Computed values

compound  case  functional  remark  s-like net spin within the atom's PAW radius [electrons]  p-orbital spin population in the atom's PAW sphere [electrons]  net spin of d character in the atom's projector augmented-wave sphere [electrons]
a-InGaZnO₄ (low density, 4.75 g/cc)  Ga atom (neighbours O at 1.80, 1.86 and 1.88 Å; nearest metal Zn at 2.79 Å; 1.78 Å from the defect) with the most spin in its sphere at an O vacancy (charge +1; the missing O was bonded to 2 In and 1 Ga; nearest metals Ga at 1.8 Å, In at 2.3 Å, In at 2.6 Å, Zn at 2.7 Å and Ga at 3.1 Å)  LAK on r2SCAN geometries  a learned potential made the glass; this form is never the stable one in HSE06  0.093  0.095  0.005